{"formula": "H at an interstitial site in amorphous In-Hf oxide (In:Hf = 5:1 at. ratio)", "case": "155-atom model no. 3, E_F = E_CBM, chemical potential from ½H2", "xc": "HSE06", "remark": "a learned potential made the glass; not checked against measurements", "formation energy of the energetically most favourable site, charge +1 [eV]": -0.95, "formation energy at the most stable site in charge state -1 (hydride only at charge -1) [eV]": 0.76}
{"formula": "interstitial H in amorphous In-Si oxide (In:Si = 14:1)", "case": "152-atom sample no. 3, Fermi level at the conduction band minimum, against ½H2", "xc": "DD-PBE0", "remark": "a learned potential made the glass; not checked against measurements", "formation energy of the energetically most favourable site, charge +1 [eV]": -1.28, "formation energy at the most stable site in charge state -1 (hydride only at charge -1) [eV]": 0.31}
{"formula": "extra H atom placed interstitially in amorphous In-Ga-Sn-Zn oxide with In:Ga:Sn:Zn = 2:1:1:2", "case": "145-atom model no. 6, E_F = E_CBM, chemical potential from ½H2", "xc": "HISS", "remark": "a learned potential made the glass; not checked against measurements; includes a lasting rearrangement of the glass", "formation energy E_f at the most favorable site for OH with two neighboring trapped electrons at charge -1 [eV]": 0.05}
{"formula": "interstitial H in amorphous In-Mg oxide (In:Mg = 5:1)", "case": "145-atom sample no. 4, Fermi level at the conduction band minimum, against ½H2", "xc": "HSE06 (relaxed in HSE06)", "remark": "a learned potential made the glass; not checked against measurements", "formation energy of the energetically most favourable site, charge +1 [eV]": -1.12, "formation energy at the most stable site in charge state -1 (hydride only at charge -1) [eV]": 1.14}
{"formula": "interstitial H in amorphous In-Ga-Mg-O with an In:Ga:Mg atomic ratio of 1:1:1", "case": "154-atom model no. 2, E_F = E_CBM, chemical potential from ½H2", "xc": "HSE06", "remark": "a learned potential made the glass; not checked against measurements; includes a lasting rearrangement of the glass", "formation energy E_f at the most favorable site for OH with two neighboring trapped electrons at charge -1 [eV]": -0.15}
{"formula": "interstitial H in amorphous In-Ga-Sn-O with an In:Ga:Sn atomic ratio of 4:1:1", "case": "sample average, E_F set to the CBM, μ = ½E(H2)", "xc": "HSE06", "remark": "a learned potential made the glass; not checked against measurements", "formation energy of the energetically most favourable site, charge +1 [eV]": -1.58, "formation energy at the most stable site in charge state -1 (hydride only at charge -1) [eV]": 1.09}
{"formula": "H at an interstitial site in amorphous In-Ge oxide (In:Ge = 5:1 at. ratio)", "case": "sample average, E_F set to the CBM, μ = ½E(H2)", "xc": "r²SCAN", "remark": "a learned potential made the glass; not checked against measurements", "formation energy of the energetically most favourable site, charge +1 [eV]": -1.55, "formation energy at the most stable site in charge state -1 (hydride only at charge -1) [eV]": 1.20}
{"formula": "H at an interstitial site in amorphous Ga-Zn oxide (Ga:Zn = 1:2 at. ratio)", "case": "156-atom model no. 3, E_F = E_CBM, chemical potential from ½H2", "xc": "DD-PBE0", "remark": "a learned potential made the glass; not checked against measurements", "formation energy E_f at the most favorable site for OH with two neighboring trapped electrons at charge -1 [eV]": -0.24}
{"formula": "interstitial H in amorphous In-W-Zn-O with an In:W:Zn atomic ratio of 3:1:2", "case": "155-atom model no. 3, E_F = E_CBM, chemical potential from ½H2", "xc": "r²SCAN", "remark": "a learned potential made the glass; not checked against measurements; includes a lasting rearrangement of the glass", "formation energy E_f at the most favorable site for OH with two neighboring trapped electrons at charge -1 [eV]": -0.36}
{"formula": "interstitial H in amorphous In-Hf-Zn oxide (In:Hf:Zn = 3:1:2)", "case": "145-atom sample no. 6, Fermi level at the conduction band minimum, against ½H2", "xc": "HISS", "remark": "a learned potential made the glass; not checked against measurements", "formation energy of the energetically most favourable site, charge +1 [eV]": -0.96, "formation energy at the most stable site in charge state -1 (hydride only at charge -1) [eV]": -0.08}
{"formula": "an O vacancy in amorphous In-Ga-Zn oxide (In:Ga:Zn = 1:1:2)", "case": "162-atom sample no. 1, Fermi level at the conduction band minimum, against ½O2", "xc": "HISS", "remark": "a learned potential made the glass; not checked against measurements; corrected for the glass's own relaxation", "formation energy of the energetically most favourable site, charge +2 [eV]": 3.39}
{"formula": "H at an interstitial site in amorphous In-Ti oxide (In:Ti = 5:1 at. ratio)", "case": "155-atom model no. 1, E_F = E_CBM, chemical potential from ½H2", "xc": "HISS", "remark": "a learned potential made the glass; not checked against measurements", "formation energy of the energetically most favourable site, charge +1 [eV]": -1.20, "formation energy at the most stable site in charge state -1 (hydride only at charge -1) [eV]": 0.08}
{"formula": "H at an interstitial site in amorphous In-Zn oxide (In:Zn = 2:1 at. ratio)", "case": "168-atom model no. 3, E_F = E_CBM, chemical potential from ½H2", "xc": "HISS", "remark": "a learned potential made the glass; not checked against measurements", "formation energy at the most stable site in charge state -1 (hydride only at charge -1) [eV]": 0.43}
{"formula": "H at an interstitial site in amorphous Ga-Zn oxide (Ga:Zn = 5:1 at. ratio)", "case": "174-atom model no. 6, E_F = E_CBM, chemical potential from ½H2", "xc": "HISS", "remark": "a learned potential made the glass; not checked against measurements; includes a lasting rearrangement of the glass", "formation energy E_f at the most favorable site for OH with two neighboring trapped electrons at charge -1 [eV]": -0.61}
{"formula": "H at an interstitial site in amorphous Ga-Zn oxide (Ga:Zn = 1:1 at. ratio)", "case": "162-atom model no. 4, E_F = E_CBM, chemical potential from ½H2", "xc": "HSE06 (relaxed in HSE06)", "remark": "a learned potential made the glass; not checked against measurements; includes a lasting rearrangement of the glass", "formation energy E_f at the most favorable site for OH with two neighboring trapped electrons at charge -1 [eV]": 0.11}
{"formula": "interstitial H in amorphous In-Sn oxide (In:Sn = 5:1)", "case": "155-atom sample no. 6, Fermi level at the conduction band minimum, against ½H2", "xc": "HISS", "remark": "a learned potential made the glass; not checked against measurements", "formation energy of the energetically most favourable site, charge +1 [eV]": -1.50, "formation energy at the most stable site in charge state -1 (hydride only at charge -1) [eV]": 0.86}
{"formula": "hydrogen interstitial in low-density a-InGaZnO4 with a density of 5.24 g cm⁻³", "case": "168-atom model no. 2, E_F = E_CBM, chemical potential from ½H2", "xc": "HSE06", "remark": "a learned potential made the glass; not checked against measurements", "formation energy E_f at the most favorable site for OH with two neighboring trapped electrons at charge -1 [eV]": 0.05}